[r2SCAN meta-GGA] half-Heusler PtHoSb, (210) face: surface energy γ = 1.35 J/m^2
[r2SCAN+rVV10] Zr2Se in Pnnm, No. 58, (010) face: surface energy γ = 1.64 J/m^2
[r2SCAN meta-GGA] Al31TlN32 in P-43m, No. 215, (110) face: surface energy γ = 2.41 J/m^2
[r2SCAN+rVV10] Mn5GeSi2 in Amm2, No. 38, (010) face: surface energy γ = 2.01 J/m^2
[r2SCAN meta-GGA] GaZr in Cmcm, No. 63, (111) face: surface energy γ = 1.69 J/m^2
[r2SCAN meta-GGA] Ga3Na3Te2O12 in Ia-3d, No. 230, (100) face (remark: may be polar): surface energy γ = 1.58 J/m^2
[r2SCAN meta-GGA] HgAg2SiSe4 in I-42m, No. 121, (103) face: surface energy γ = 0.31 J/m^2
[r2SCAN+rVV10] SiS in Pnma, (100) surface: surface energy γ = 0.20 J/m^2
[r2SCAN meta-GGA] Zn11Ba in I41/amd, No. 141, (001) face: surface energy γ = 1.00 J/m^2
[r2SCAN meta-GGA] Nb12RuBi3O36 in P1, No. 1, (100) face (remark: perhaps lowered by a distortion): surface energy γ = 0.75 J/m^2
[r2SCAN meta-GGA] Ir5LaSi2 in Immm, No. 71, (110) face: surface energy γ = 2.04 J/m^2
[r2SCAN+rVV10] hexagonal BiRb3, (21-30) face: surface energy γ = 0.28 J/m^2